Task: estimate the HSE06-D3(BJ)//r²SCAN+rVV10 result for tetrakis(tert-butoxo)hafnium adsorbed on a full inhibitor layer of trimethoxy(propyl)silane (bound by Si(nPr)(OMe)3 + H* → SiC5H13O2* + CH4O; 2.5 per nm²), less one molecule per cell, on amorphous HfO2 with 6.7 OH per nm² (1.19 nm² cell) (remark: not checked against measurements; crowded by its periodic images; one patch of a glass that a learned potential made).
Answer: ΔE_ads for the molecularly adsorbed state (negative = stable) -1.21 eV

Task: estimate the transition-state theory on r²SCAN+rVV10 result for the reaction Si-O + H2 → Si-H + H-O of one molecule with one Si-O bond in phosphorus-doped oxide (PSG) with 1 P per 8 Si (Si₃₂P₄O₇₄ cell) (at one 1.62 Å bond picked as typical, with the attacked Si bonded to 4 O, and the leaving O to 2 Si at an angle of 148° to the bond) (remark: not checked against measurements; the glass is a bond-switching model; may be several orders of magnitude too high; no tunnelling or back reaction).
Answer: log10 of the reaction rate constant k in s⁻¹ at 25 °C, starting from the molecular precursor state beside the bond -33.5 and log10 of the rate in s⁻¹, normalized per bond, at the equilibrium gas loading for 1 bar and 25 °C -41.1